Crystal  Case  Functional  Remark  Transition level above valence band of Si0.75Ge0.25 (+2/0) [eV]
normally bonded Si-Si pair near the interface between SiO2 and the (001) face of Si0.75Ge0.25 constrained to the Si in-plane lattice parameter  1.5 angstroms inside the Si0.75Ge0.25 from interface 1, at a site with 1 O and 3 Si bonds  HISS  one site in one model; one charge is only metastable; the same calculation in HSE06 missed its lab check  -0.78